Relaxed structures from a DFT study of Al on Ge's site next to interstitial O in Ge (Fd-3m)

They can include metastable forms and reference structures, such as a clean host or a free molecule. Learned potentials proposed many of the starting structures, and made any amorphous part.

A periodic cell (AlGe255O, charge -1), relaxed in HSE06:
257
Lattice="-11.372 11.372 11.372 11.372 -11.372 11.372 11.372 11.372 -11.372" pbc="T T T"
Ge 9.95 12.789 -9.95
Ge 11.373 11.365 -8.53
Ge 7.113 7.107 -7.107
Ge 9.953 9.943 -7.107
Ge 7.109 12.791 -7.105
Ge 5.69 8.527 -5.686
Ge 11.384 8.506 -5.705
Ge 8.533 11.368 -5.687
Ge 5.686 14.212 -5.682
Ge 14.249 5.811 -5.541
Ge 9.954 7.104 -4.27
Ge 12.787 9.947 -4.27
Ge 7.108 9.953 -4.262
Ge 4.264 12.794 -4.259
Ge 7.104 15.636 -4.259
Ge 11.377 5.681 -2.85
Ge 2.844 2.84 -2.841
Ge 8.525 2.842 -2.838
Ge 14.218 2.844 -2.841
Ge 5.689 5.683 -2.847
Ge 8.533 8.526 -2.847
Ge 5.689 11.374 -2.837
Ge 11.37 11.371 -2.847
Ge 2.838 14.211 -2.837
Ge 5.677 17.049 -2.833
Ge 4.257 9.925 -1.452
Ge 7.104 1.424 -1.419
Ge 12.793 1.421 -1.423
Ge 4.265 4.264 -1.422
Ge 9.951 4.268 -1.423
Ge 15.639 4.267 -1.419
Ge 1.425 7.108 -1.421
Ge 7.107 7.107 -1.424
Ge 12.792 7.111 -1.42
Ge 9.95 9.951 -1.422
Ge 7.113 12.807 -1.418
Ge 4.256 15.63 -1.405
Ge 1.434 18.477 -1.416
Ge 14.216 0.001 -0.002
Ge 0.004 2.84 0.005
Ge 5.683 2.842 0.002
Ge 11.37 2.843 -0.003
Ge 17.06 2.843 -0.001
Ge 2.846 5.687 0.001
Ge 8.53 5.686 -0.001
Ge 14.213 5.687 0
Ge 0 8.528 0
Ge 5.685 8.531 -0.006
Ge 11.371 8.529 0.002
Ge 2.851 11.339 -0.037
Ge 8.527 11.371 -0.001
Ge 5.673 14.192 0.013
Ge 2.802 17.02 0.018
Ge 0 19.892 0.001
Ge 1.287 15.564 1.288
Ge 12.797 -1.419 1.421
Ge 18.476 -1.419 1.421
Ge 4.26 1.419 1.42
Ge 9.95 1.423 1.42
Ge 15.637 1.423 1.421
Ge 1.419 4.267 1.42
Ge 7.106 4.266 1.42
Ge 12.794 4.261 1.42
Ge -1.421 7.108 1.426
Ge 4.264 7.112 1.42
Ge 9.956 7.101 1.423
Ge 15.632 7.105 1.424
Ge 7.119 9.937 1.423
Ge 1.415 9.953 1.415
Ge 4.255 12.736 1.387
Ge 9.949 12.793 1.422
Ge 7.101 15.635 1.435
Ge 4.257 18.441 1.444
Ge -1.417 18.477 1.435
Ge 1.425 21.311 1.425
Al 2.638 14.066 2.64
Ge 8.59 -2.776 2.837
Ge 14.217 -2.843 2.843
Ge 5.685 -0.002 2.84
Ge 11.398 0.027 2.84
Ge 17.058 0.002 2.842
Ge -2.842 2.84 2.845
Ge 2.835 2.841 2.836
Ge 8.528 2.845 2.841
Ge 14.223 2.85 2.842
Ge 0 5.687 2.846
Ge 5.684 5.689 2.84
Ge 11.376 5.682 2.843
Ge 17.053 5.68 2.844
Ge 2.839 8.534 2.84
Ge 8.536 8.519 2.84
Ge 5.684 11.356 2.814
Ge -2.837 14.211 2.839
Ge 0.017 17.021 2.802
Ge -0.037 11.339 2.851
Ge 2.85 19.889 2.851
O 3.356 15.415 3.358
Ge 4.249 4.268 4.25
Ge 7.098 12.787 4.249
Ge 7.211 -4.16 4.287
Ge 4.267 -1.422 4.267
Ge 9.99 -1.379 4.266
Ge 15.639 -1.422 4.265
Ge 1.419 1.419 4.261
Ge 7.104 1.423 4.258
Ge 12.81 1.437 4.268
Ge -1.423 4.264 4.266
Ge 9.95 4.265 4.264
Ge 15.638 4.265 4.269
Ge 1.42 7.112 4.265
Ge 7.106 7.109 4.262
Ge 12.794 7.107 4.267
Ge -1.452 9.926 4.257
Ge 4.262 9.955 4.262
Ge 9.947 9.951 4.263
Ge 1.386 12.736 4.256
Ge -4.259 12.794 4.265
Ge -1.405 15.63 4.257
Ge 1.443 18.441 4.258
Ge 4.521 15.967 4.521
Ge 8.547 -5.673 5.698
Ge 5.704 -2.813 5.704
Ge 11.378 -2.841 5.681
Ge 2.84 -0.002 5.685
Ge 8.536 0.013 5.683
Ge 14.22 0.001 5.687
Ge 0.001 2.842 5.683
Ge 5.661 2.842 5.662
Ge 11.376 2.85 5.687
Ge -2.847 5.683 5.689
Ge 2.839 5.689 5.684
Ge 8.525 5.687 5.682
Ge 14.216 5.687 5.69
Ge -5.687 8.527 5.691
Ge -0.007 8.53 5.686
Ge 5.68 8.53 5.681
Ge 11.369 8.531 5.683
Ge -2.838 11.374 5.69
Ge 2.813 11.355 5.684
Ge 8.52 11.373 5.68
Ge -5.683 14.212 5.687
Ge 0.012 14.192 5.674
Ge 5.723 14.206 5.724
Ge -2.833 17.049 5.678
Ge 7.132 -7.101 7.133
Ge 12.795 -7.11 7.109
Ge 9.964 -4.259 7.118
Ge 15.638 -4.276 7.096
Ge 7.119 -1.398 7.119
Ge 12.795 -1.427 7.1
Ge -1.42 1.424 7.105
Ge 4.258 1.423 7.105
Ge 9.949 1.428 7.103
Ge 1.419 4.266 7.107
Ge 7.071 4.267 7.072
Ge 12.794 4.267 7.113
Ge -7.107 7.107 7.114
Ge -1.425 7.107 7.108
Ge 4.262 7.109 7.107
Ge 9.95 7.109 7.105
Ge 1.423 9.937 7.12
Ge 7.104 9.949 7.104
Ge -4.263 9.953 7.109
Ge -7.106 12.791 7.109
Ge -1.419 12.807 7.113
Ge 4.248 12.786 7.099
Ge 9.945 12.793 7.106
Ge -4.26 15.636 7.105
Ge 1.435 15.635 7.101
Ge 4.287 -4.16 7.212
Ge 8.545 -8.524 8.546
Ge 5.697 -5.673 8.548
Ge 11.381 -5.686 8.536
Ge 14.216 -2.862 8.508
Ge 8.532 -2.838 8.533
Ge 5.682 0.013 8.536
Ge 11.37 -0.006 8.517
Ge -2.839 2.842 8.526
Ge 2.84 2.845 8.529
Ge 8.476 2.844 8.477
Ge -0.002 5.686 8.53
Ge 5.681 5.687 8.526
Ge 11.369 5.691 8.529
Ge -2.847 8.526 8.533
Ge 2.839 8.519 8.537
Ge 8.527 8.53 8.527
Ge 14.209 8.531 8.527
Ge -5.687 11.368 8.534
Ge -0.002 11.371 8.527
Ge 5.679 11.373 8.521
Ge 11.368 11.371 8.528
Ge 2.837 -2.776 8.591
Ge 7.102 1.428 9.95
Ge 12.777 1.411 9.941
Ge 9.872 4.27 9.872
Ge 4.263 9.951 9.948
Ge 7.105 12.793 9.946
Ge 9.961 -7.106 9.962
Ge 7.118 -4.259 9.965
Ge 4.266 -1.379 9.991
Ge 9.951 -1.42 9.951
Ge 1.419 1.423 9.95
Ge -1.424 4.268 9.951
Ge 4.263 4.265 9.951
Ge -4.271 7.104 9.955
Ge 1.422 7.101 9.957
Ge 7.104 7.109 9.951
Ge -7.108 9.943 9.954
Ge 9.952 9.946 9.953
Ge -1.422 9.951 9.951
Ge -9.951 12.789 9.951
Ge 11.254 2.838 11.255
Ge 8.535 -5.686 11.381
Ge 5.68 -2.841 11.378
Ge 2.84 0.027 11.399
Ge 8.516 -0.006 11.37
Ge -0.004 2.843 11.371
Ge 5.686 2.85 11.376
Ge -2.851 5.681 11.378
Ge 2.842 5.682 11.377
Ge 8.528 5.691 11.369
Ge -5.705 8.506 11.384
Ge 0.001 8.529 11.371
Ge 5.682 8.531 11.37
Ge -8.531 11.365 11.373
Ge -2.848 11.371 11.371
Ge 8.527 11.371 11.369
Ge 7.108 -7.11 12.795
Ge 1.42 -1.419 12.798
Ge 7.099 -1.427 12.796
Ge 4.267 1.437 12.81
Ge 9.94 1.411 12.777
Ge 1.42 4.261 12.795
Ge 7.112 4.267 12.795
Ge -1.421 7.111 12.793
Ge 4.266 7.107 12.794
Ge -4.271 9.947 12.788
Ge 8.507 -2.862 14.217
Ge 2.842 -2.843 14.218
Ge -0.003 0.001 14.217
Ge 5.687 0.001 14.221
Ge -2.841 2.844 14.218
Ge 2.842 2.85 14.224
Ge -0.001 5.687 14.213
Ge 5.69 5.687 14.216
Ge -5.542 5.811 14.25
Ge 8.526 8.531 14.209
Ge 7.095 -4.276 15.639
Ge 4.264 -1.422 15.64
Ge 1.42 1.422 15.638
Ge -1.42 4.267 15.64
Ge 4.268 4.265 15.638
Ge 1.423 7.105 15.633
Ge 2.842 0.002 17.058
Ge -0.001 2.843 17.06
Ge 2.843 5.68 17.053
Ge 1.42 -1.419 18.477

A periodic cell (AlGe255O, charge -1), relaxed in r2SCAN:
257
Lattice="-11.3521 11.3521 11.3521 11.3521 -11.3521 11.3521 11.3521 11.3521 -11.3521" pbc="T T T"
Ge 9.933 12.765 -9.933
Ge 11.352 11.343 -8.516
Ge 8.515 14.186 -8.513
Ge 7.101 7.094 -7.094
Ge 9.936 9.923 -7.095
Ge 7.096 12.767 -7.093
Ge 5.68 8.511 -5.676
Ge 11.364 8.488 -5.696
Ge 8.518 11.346 -5.677
Ge 5.676 14.186 -5.673
Ge 14.224 5.802 -5.527
Ge 9.936 7.09 -4.263
Ge 7.096 9.934 -4.255
Ge 12.764 9.928 -4.263
Ge 4.257 12.77 -4.251
Ge 7.091 15.607 -4.252
Ge 8.51 2.836 -2.834
Ge 14.193 2.837 -2.836
Ge 5.678 5.671 -2.842
Ge 11.357 5.67 -2.845
Ge 8.518 8.51 -2.842
Ge 11.35 11.349 -2.843
Ge 5.679 11.353 -2.832
Ge 2.833 14.185 -2.832
Ge 5.666 17.017 -2.827
Ge 7.091 1.42 -1.417
Ge 4.257 4.255 -1.42
Ge 9.933 4.259 -1.421
Ge 15.611 4.258 -1.417
Ge 1.422 7.094 -1.418
Ge 7.095 7.093 -1.422
Ge 12.769 7.097 -1.417
Ge 4.249 9.909 -1.447
Ge 9.932 9.932 -1.419
Ge 7.1 12.783 -1.415
Ge 4.248 15.6 -1.402
Ge 1.432 18.442 -1.414
Ge 0.002 2.834 0.003
Ge 5.672 2.835 0.002
Ge 11.35 2.837 -0.003
Ge 17.03 2.836 -0.001
Ge 2.84 5.676 0
Ge 8.514 5.675 -0.001
Ge 14.187 5.675 0
Ge 0 8.512 0.001
Ge 5.675 8.514 -0.007
Ge 11.35 8.513 0.002
Ge 2.846 11.321 -0.033
Ge 8.512 11.35 -0.001
Ge 5.663 14.166 0.014
Ge 2.795 16.987 0.018
Ge 0 19.855 0.001
Ge 1.28 15.532 1.28
Ge 12.775 -1.418 1.418
Ge 18.443 -1.419 1.418
Ge 4.252 1.415 1.417
Ge 9.932 1.418 1.417
Ge 15.61 1.419 1.418
Ge 1.415 4.258 1.416
Ge 7.093 4.257 1.417
Ge 12.772 4.252 1.418
Ge 18.448 4.253 1.421
Ge -1.419 7.094 1.423
Ge 4.256 7.098 1.418
Ge 9.938 7.087 1.42
Ge 15.605 7.091 1.421
Ge 1.412 9.935 1.413
Ge 7.106 9.918 1.42
Ge 4.247 12.718 1.39
Ge 9.931 12.769 1.419
Ge 7.088 15.606 1.433
Ge -1.414 18.442 1.433
Ge 4.248 18.405 1.443
Ge 1.422 21.271 1.423
Al 2.635 14.049 2.636
Ge 8.576 -2.771 2.832
Ge 14.192 -2.839 2.838
Ge 5.674 -0.004 2.835
Ge 11.379 0.026 2.835
Ge 17.028 0 2.837
Ge 2.829 2.835 2.829
Ge 8.513 2.839 2.836
Ge 14.199 2.844 2.837
Ge 0 5.676 2.841
Ge 5.673 5.677 2.835
Ge 11.356 5.671 2.838
Ge 17.023 5.669 2.839
Ge 2.834 8.518 2.835
Ge 8.521 8.503 2.834
Ge -0.034 11.321 2.847
Ge 5.673 11.334 2.808
Ge 11.349 11.352 2.84
Ge -2.833 14.185 2.834
Ge 0.018 16.987 2.796
Ge 2.845 19.852 2.846
O 3.338 15.418 3.34
Ge 4.24 4.259 4.241
Ge -1.448 9.909 4.25
Ge 1.389 12.718 4.247
Ge 7.085 12.761 4.24
Ge -1.403 15.6 4.249
Ge 1.442 18.405 4.249
Ge 7.201 -4.152 4.28
Ge 4.259 -1.421 4.26
Ge 9.973 -1.377 4.259
Ge 15.612 -1.421 4.257
Ge 1.416 1.415 4.253
Ge 7.091 1.419 4.25
Ge 12.788 1.433 4.261
Ge -1.42 4.255 4.258
Ge 9.933 4.256 4.256
Ge 15.611 4.256 4.261
Ge 1.417 7.098 4.257
Ge 7.094 7.095 4.255
Ge 12.771 7.092 4.259
Ge 4.254 9.936 4.255
Ge 9.93 9.931 4.256
Ge -4.252 12.77 4.258
Ge 4.513 15.945 4.515
Ge 8.532 -5.665 5.688
Ge 5.694 -2.809 5.695
Ge 11.357 -2.838 5.671
Ge 2.834 -0.004 5.675
Ge 8.521 0.012 5.672
Ge 14.195 -0.001 5.677
Ge 0.001 2.835 5.673
Ge 5.65 2.835 5.651
Ge 11.356 2.843 5.677
Ge -2.843 5.671 5.679
Ge 2.834 5.677 5.674
Ge 8.51 5.676 5.672
Ge 14.191 5.676 5.68
Ge -5.677 8.511 5.681
Ge -0.007 8.514 5.676
Ge 5.67 8.513 5.671
Ge 11.349 8.515 5.673
Ge 2.808 11.334 5.674
Ge -2.833 11.353 5.68
Ge 8.505 11.351 5.669
Ge -5.674 14.186 5.677
Ge 0.013 14.166 5.664
Ge 5.707 14.177 5.707
Ge -2.828 17.017 5.667
Ge 7.115 -7.092 7.116
Ge 9.946 -4.253 7.106
Ge 15.61 -4.27 7.084
Ge 7.107 -1.396 7.107
Ge 12.772 -1.426 7.087
Ge -1.418 1.42 7.092
Ge 4.249 1.419 7.092
Ge 9.931 1.425 7.09
Ge 1.416 4.257 7.094
Ge 7.057 4.257 7.058
Ge 12.772 4.258 7.1
Ge -7.095 7.094 7.101
Ge -1.423 7.093 7.095
Ge 4.254 7.095 7.095
Ge 9.932 7.095 7.092
Ge -4.255 9.934 7.097
Ge 1.419 9.918 7.107
Ge 7.091 9.93 7.092
Ge -7.094 12.767 7.097
Ge -1.416 12.783 7.101
Ge 4.239 12.761 7.086
Ge 9.927 12.769 7.093
Ge -4.253 15.607 7.092
Ge 1.432 15.606 7.089
Ge 4.279 -4.152 7.202
Ge 8.528 -8.51 8.529
Ge 5.687 -5.665 8.533
Ge 11.36 -5.678 8.521
Ge 14.191 -2.857 8.494
Ge 8.517 -2.835 8.518
Ge 5.672 0.012 8.521
Ge 11.349 -0.008 8.501
Ge -2.834 2.836 8.511
Ge 2.835 2.839 8.514
Ge 8.46 2.838 8.461
Ge -0.002 5.675 8.515
Ge 5.671 5.676 8.511
Ge 11.349 5.68 8.514
Ge -2.843 8.51 8.518
Ge 2.834 8.503 8.522
Ge 8.512 8.513 8.512
Ge 14.183 8.515 8.512
Ge -5.678 11.346 8.519
Ge -0.002 11.35 8.512
Ge 11.347 11.35 8.512
Ge 5.669 11.351 8.506
Ge -8.514 14.186 8.516
Ge 2.831 -2.771 8.577
Ge 9.942 -7.095 9.943
Ge 7.105 -4.253 9.947
Ge 9.933 -1.419 9.934
Ge 1.416 1.418 9.933
Ge 7.089 1.425 9.932
Ge 12.754 1.406 9.922
Ge -1.422 4.259 9.934
Ge 4.255 4.256 9.934
Ge 9.852 4.261 9.853
Ge -4.264 7.09 9.937
Ge 1.42 7.087 9.939
Ge 7.091 7.095 9.933
Ge -7.096 9.923 9.937
Ge -1.42 9.932 9.933
Ge 4.255 9.931 9.931
Ge 9.935 9.927 9.935
Ge -9.934 12.765 9.933
Ge 1.418 12.769 9.932
Ge 7.092 12.769 9.928
Ge 4.258 -1.377 9.974
Ge 11.231 2.829 11.232
Ge 8.513 5.68 11.349
Ge 5.672 8.515 11.35
Ge 8.512 11.35 11.348
Ge 8.52 -5.678 11.361
Ge 5.67 -2.838 11.358
Ge 2.834 0.026 11.38
Ge 8.5 -0.008 11.35
Ge -0.004 2.837 11.351
Ge 5.676 2.843 11.357
Ge -2.846 5.67 11.358
Ge 2.837 5.671 11.357
Ge -5.697 8.488 11.365
Ge 0.001 8.513 11.351
Ge -8.517 11.343 11.353
Ge -2.844 11.349 11.35
Ge 2.839 11.352 11.35
Ge 1.418 -1.418 12.775
Ge 7.086 -1.426 12.773
Ge 4.26 1.434 12.788
Ge 9.921 1.406 12.755
Ge 1.417 4.252 12.772
Ge 7.099 4.258 12.772
Ge -1.418 7.097 12.77
Ge 4.258 7.093 12.772
Ge -4.264 9.928 12.765
Ge 8.493 -2.857 14.192
Ge 2.837 -2.839 14.193
Ge 5.676 -0.001 14.196
Ge -2.837 2.837 14.193
Ge 2.836 2.844 14.2
Ge -0.001 5.675 14.188
Ge 5.679 5.676 14.192
Ge -5.529 5.801 14.225
Ge 8.511 8.515 14.184
Ge 7.083 -4.27 15.611
Ge 4.257 -1.421 15.612
Ge 1.418 1.419 15.611
Ge -1.418 4.258 15.612
Ge 4.26 4.256 15.611
Ge 1.42 7.091 15.605
Ge 2.836 0 17.028
Ge -0.002 2.836 17.031
Ge 2.838 5.669 17.024
Ge 1.417 -1.419 18.444
Ge 1.42 4.253 18.449
